{"formula": "Mo4Nb", "sg": "I4/m, no. 87", "xc": "GGA-PBEsol", "volume per atom [Å^3/atom]": 15.7}
{"formula": "FeNiPt6", "sg": "P4/mmm, no. 123", "case": "+4.5% isotropic strain within the (001) plane", "xc": "GGA-PBEsol", "volume per atom [Å^3/atom]": 14.5}